ωB97M-V//ωB97X-D3(BJ) gives gaseous MoHF3 (name: trifluorohydridomolybdenum) a GS spin multiplicity of 3.
PBE0-D3(BJ) on r2SCAN+rVV10 geometries predicts that the reaction Ti-O + H2O → Ti-OH + H-O of one molecule with one Ti-O bond in amorphous-phase SrTiO3 (at one 1.8 Å bond picked for a low transition state, with the attacked Ti bonded to 5 O, and the leaving O to 1 Ti and 3 Sr at angles of 94°, 105° and 156° to the bond) (remark: a learned potential made the glass; the molecule splits at another bond first; the attacked bond doesn't fully break) has a theoretical product-state energy gap of the cell at the Gamma point of 5.52 eV.
transition-state theory on optB88-vdW//r2SCAN+rVV10 gives the reaction Ru(tmm)(CO)3 → Ru(tmm)(CO)2* + CO* (Ru(tmm)(CO)3 = tricarbonyl(trimethylenemethane)ruthenium) at a full inhibitor layer of HCOOH (bound by HCOOH → CHO2* + ½ H2; 7.6 per nm²) on bare Ru(0001) surface (1.57 nm² cell, gas at 10 Pa) (remark: not checked against measurements; the inhibitors move aside, over an unknown barrier; with estimated vibrations) a log₁₀ of the net reaction rate per surface site (s⁻¹) at 150 °C, side reactions ignored of -20.0, a log₁₀ of the net reaction rate per surface site (s⁻¹) at 250 °C, side reactions ignored of -16.4 and a log₁₀ of the net reaction rate per surface site (s⁻¹) at 350 °C, side reactions ignored of -14.8.
DD-r2SCAN predicts that Be on C's site in C (space group Fd-3m) (net spin 2 μB at charge 0 and 1 μB at charge -1) (remark: the spin is unsure; the carrier changes its orbital on the way; such barriers missed their lab check, and real ones can be far lower) has an E_b (Marcus), hole capture, q = -1 of 0.77 eV.
r2SCAN-D4//ωB97X-D3(BJ) predicts that the gas-phase ion-pair formation e⁻ + CH2=CHCN → CHCHCN⁺ (rearranged) + H⁻ + e⁻ (parent molecule: acrylonitrile) (remark: not checked against measurements) has a 0 K thermochemical threshold energy of 12.83 eV.
HSE06 predicts that a substitutional P impurity at the Al site (P_Al) in alpha-Al2O3 (remark: a further charge may be stable) has a highest stable charge state of 2 e and a q_min (lowest stable charge state) of -4 e.
HSE06 (partly with r2SCAN force constants) + T-matrix and Boltzmann transport predicts that a substitutional Sn impurity at the As site (Sn_As) in cubic BAs (space group F-43m, No. 216) (charge -1, no free-carrier scattering, 1e20 defects/cm³) (remark: the same calculation in r2SCAN missed its lab check on dopants that give free carriers) has a relative reduction in κ_ph (300 K) of 88 % and a 1/κ_defective − 1/κ_pristine at 300 K of 4.3 m K/kW.
r2SCAN predicts that zincblende Zn0.67Mg0.33O with 16.7% Be cation substitution (stress-free, one quasi-random Zn24Mg16Be8O48 cell) (remark: not checked against measurements) has a total energy relative to the wurtzite structure of 26.8 meV per formula unit.